Computed values

Cs4U3Si4O17 (Cm)
functional: r²SCAN+U shifted to the HSE06 gap
theoretical offset of the absorption onset above the band gap: 0.26 eV
threshold energy for direct absorption of 10 per micrometer: 5.44 eV
coefficient of direct absorption for 589 nm light: 0.00 per μm
η_max of an ideal 0.5 μm thick solar cell (direct transitions only): 9.5 %

Rb₂Cd₃(SO₄)₃(OH)₂·2H₂O (Cmc2₁)
functional: r²SCAN
heat of formation: -1.5 eV atom⁻¹

LaIr₂Ge₂ (I4/mmm)
functional: r²SCAN
real permittivity ε′ at 633 nm: 7.5
Im(ε) at 633 nm: 16

ZrNiZn₅ (P4/mmm)
functional: r²SCAN
real permittivity ε′ at 633 nm: -1.0
Im(ε) at 633 nm: 12

YCu₄In₆ (I4̄2m)
functional: r²SCAN
ρλ along the worst axis: 26.0 ×10⁻¹⁶ Ω m²

MgPdAuSn (F-43m)
functional: r²SCAN
real permittivity ε′ at 633 nm: -1.3
Im(ε) at 633 nm: 25

Zr₃Co₂RuGa₃ (P6̄2m)
functional: r²SCAN
CIE L*: 77
colour parameter a*: -1
CIELAB yellow-blue coordinate b*: 1
C*: 1

Ni₆SnTe₂ (I4mm), 119Sn nuclear gamma resonance (NGR) spectrum
functional: r²SCAN
Sn isomer shift δ (vs. CaSnO₃ or SnO₂): 1.30 mm/s
ΔE_Q(Sn): 0.23 mm/s
EFG tensor eigenvalue V_zz for Sn: -2.81 ×10²¹ V/m²
(V_xx − V_yy)/V_zz at the Sn site: 0.00

Nd₂Cu₂O₅ (Pbam)
functional: HSE06
remark: 4f moments left out
size of the largest magnetic moment inside any copper atomic sphere: 0.68 μ_B

MnAlCr4S8 (F-43m)
functional: r²SCAN+SOC
spin magnetization: 0.36 T

LiCd₂IO₆ (R3̄)
functional: r²SCAN
theoretical band gap E_g: 2.3 eV

Ag₄GeSb₃Te₈ (R3̄m)
functional: r²SCAN+rVV10
Drude plasma energy ħΩ_p: 3.51 eV
root-mean-square Fermi velocity: 6.81 ×10⁵ m/s
figure of merit ρ_0λ: 28.2 ×10⁻¹⁶ Ω m²
ħω_p,min: 3.29 eV
maximum Drude plasma frequency: 3.61 eV
ρλ product along the best axis: 26.9 ×10⁻¹⁶ Ω m²

mohite (Cu₂SnS₃)
functional: r²SCAN
total solar absorptance of an opaque surface: 70 %
VLT (10 nm film): 60 %
bandwidth of hyperbolic dispersion: 0.00 eV
absorptive part ε_2 of the interband dielectric function averaged from 800 to 2500 nm: 6.7

ZrCu7Al5 (Imm2)
functional: r²SCAN
CIE L*: 80
colour parameter a*: 1
CIELAB yellow-blue coordinate b*: 2
C*: 3

ZnSbAsO₆ (P3̄1c)
functional: r²SCAN
energy offset between the first and second valence bands: 0.00 eV

C₇H₁₅NO₄ (P2₁)
functional: r²SCAN+SOC
hole-band spin splitting: 1 meV
spin-orbit-induced spin splitting in the conduction band: 0.00 meV